Computed values

| Crystal | Space group | Functional | Result |
|---|---|---|---|
| ZnCrF5 | P21/c | r²SCAN+U | hole effective mass at 4° from the c* axis 14 m₀; hole effective mass along [010] 15 m₀; effective mass of holes at 4° to the a-axis 23 m₀ |
| SrCd<sub>2</sub>O<sub>3</sub> | Immm, No. 71 | DFT (r2SCAN) | m<sub>h</sub>* (∥ a) 0.72 m₀; hole mass parallel to the c-axis 1.1 m₀; hole effective mass along [010] 3.2 m₀ |
| Pb2ZnF6 | P42/ncm | DFT (r2SCAN) | effective mass of holes in the a–b plane 1.0 m₀ |
| BaGeP<sub>2</sub> | I-42d, No. 122 | r²SCAN+rVV10 | effective mass of holes in the a–b plane 0.64 m₀; hole mass parallel to the c-axis 0.27 m₀ |
| soddyite (U<sub>2</sub>SiO<sub>8</sub>·2H<sub>2</sub>O) | - | DFT (r2SCAN) | hole effective mass along [010] 2.2 m₀; hole mass parallel to the c-axis 2.4 m₀; m<sub>h</sub>* (∥ a) 3.1 m₀ |
| C11H18N8O3 | Pmn21 | r²SCAN+rVV10 | m<sub>h</sub>* (∥ a) 12 m₀; hole mass parallel to the c-axis 14 m₀ |
| Ca<sub>8</sub>As<sub>5</sub>H | I-4, No. 82 | r²SCAN+rVV10 | effective mass of holes in the a–b plane 0.76 m₀; hole mass parallel to the c-axis 1.0 m₀ |
| C<sub>6</sub>H<sub>16</sub>CdN<sub>2</sub>O<sub>11</sub> | C2/c, No. 15 | r²SCAN+rVV10 | m<sub>h</sub>* (∥ a) 10 m₀ |
| KAgMoBr6 | C2/c | r²SCAN+U+rVV10 | hole effective mass along [010] 8.9 m₀; hole effective mass at 4 degrees from the direction perpendicular to the bc plane 10 m₀; m<sub>h</sub> at 4° to [001] 14 m₀ |
| SrCrAtO6 | P312 | DFT (r2SCAN) | effective mass of holes in the a–b plane 2.9 m₀; hole mass parallel to the c-axis 42 m₀ |
| Ba3Ta6Si4O26 | P-62m | DFT (r2SCAN) | effective mass of holes in the a–b plane 23 m₀; hole mass parallel to the c-axis 3.3 m₀ |
| monoclinic Zn$_{2}$KCl$_{5}$ | P2$_{1}$/m | r²SCAN+rVV10 | hole effective mass at 6° from the c* axis 3.4 m₀; effective mass of holes at 6° to the a-axis 6.6 m₀; hole effective mass along [010] 29 m₀ |
| U<sub>3</sub>O<sub>6</sub>S<sub>2</sub> | Amm2, No. 38 | r²SCAN+U | hole effective mass along [010] 0.31 m₀; hole mass parallel to the c-axis 0.66 m₀; m<sub>h</sub>* (∥ a) 4.1 m₀ |
| K<sub>2</sub>Co(OH)<sub>6</sub> | R-3, No. 148 | r²SCAN+U | hole mass parallel to the c-axis 38 m₀ |
| Na<sub>2</sub>CdSe<sub>2</sub> | P3m1, No. 156 | r²SCAN+rVV10 | effective mass of holes in the a–b plane 1.9 m₀; hole mass parallel to the c-axis 0.50 m₀ |
| Zr<sub>2</sub>Ni<sub>2</sub>InBi | I-42d, No. 122 | DFT (r2SCAN) | effective mass of holes in the a–b plane 1.0 m₀; hole mass parallel to the c-axis 1.1 m₀ |